Computed values

2×1-reconstructed clean Ge(001), reaction Ga(CH3)3(g) → Ga(CH3)2* + CH3* (dissociative adsorption; the two halves go to the two atoms of one dimer) at whichever two nearby dimer atoms give the lowest path (bare Ge and bare Ge), A = 2.56 nm² per surface cell
functional: r2SCAN+rVV10
bond distance of the new Ga-Ge bond in the product state: 2.41 Å
bond distance of the new C-Ge bond in the product state: 1.97 Å